Calculated properties

Hf4ZrC4 [Cm] by DFT (r2SCAN) => density 11.23 g/cm³, energy above competing phases 11 meV/atom, cohesive energy 7.84 eV/atom, states at Fermi level 0.23 per eV per atom
cadmium dolomite (MgCd(CO3)2) by r2SCAN+rVV10 => density 4.21 g/cm³, energy above competing phases -7 meV/atom, cohesive energy 5.46 eV/atom
LaIr7 [Fm-3m] by DFT (r2SCAN) => density 19.67 g/cm³, energy above competing phases 285 meV/atom, cohesive energy 6.73 eV/atom, states at Fermi level 0.65 per eV per atom
TaN [P-62m] by DFT (r2SCAN) => density 14.25 g/cm³, energy above competing phases -107 meV/atom, cohesive energy 7.69 eV/atom, states at Fermi level 0.08 per eV per atom; vs expt.: density = 14.36 g/cm³ (hexagonal, theoretical density), cohesive energy = 7.8 eV per atom (hexagonal, atomization enthalpy at 298 K, thermochemical cycle)
Ta4Co4Si7 [I4/mmm] by DFT (r2SCAN) => density 10.04 g/cm³, energy above competing phases -5 meV/atom, cohesive energy 6.14 eV/atom, states at Fermi level 0.43 per eV per atom
Nb5Te4 [I4/m] by DFT (PBEsol) => density 8.45 g/cm³, energy above competing phases -5 meV/atom, states at Fermi level 0.59 per eV per atom
AgGa [Pnma] by DFT (r2SCAN) => density 8.44 g/cm³, energy above competing phases 75 meV/atom, cohesive energy 2.79 eV/atom, states at Fermi level 0.27 per eV per atom
La4CoSi5O18 [Pm] by DFT (r2SCAN) => density 4.23 g/cm³, energy above competing phases 93 meV/atom, cohesive energy 6.48 eV/atom